Simulation summary

La6As3TeSe2 in P-1, S substituting for Se, 1 in 6
functional: DFT (r2SCAN)
lattice parameter a: 4.379 Å
b-axis length: 8.813 Å
unit-cell parameter c: 9.834 Å
mean dopant–neighbour distance over the 6 closest atoms: 3.094 Å
volume change per atom: -0.513 %

LuPdAs in P31m, no. 157, neutral Pd interstitial, 27-atom simulation cell, with respect to the elemental phases
functional: DFT (r2SCAN)
defect formation enthalpy ΔH_f: 2.5 eV

Zr3As2 in Pnma, no. 62, (001) surface, film thickness 10.1 Å
functional: SevenNet-l3i5 (machine-learned potential)
E_surf: 1.6 J/m²

Pd2AgCu3 in P4/mmm
functional: DFT (PBEsol)
DOS near E_F (about ±0.2 eV): 0.249 states/eV per atom
G_VRH: 47.03 GPa
Young's modulus (Voigt–Reuss–Hill average): 129.0 GPa
elastic tensor component C11: 181.1 GPa
elastic tensor component C12: 163.4 GPa
elastic tensor component C13: 155.4 GPa